At the rev-vdW-DF2 level, the elementary step Ti(HN(CH₃)₂)(NH)* → Ti(NH)* + HN(CH₃)₂* over N–Ti-terminated TiN(100) shows a length of the breaking Ti-N bond in the transition state of 3.61 angstrom, a ν_imag of the transition state (magnitude, slab frozen) of 66 cm⁻¹, a net atomic Bader charges summed over the adsorbate in the transition state of 0.02 e and a zero-point energy contribution to the forward activation barrier of -0.06 eV.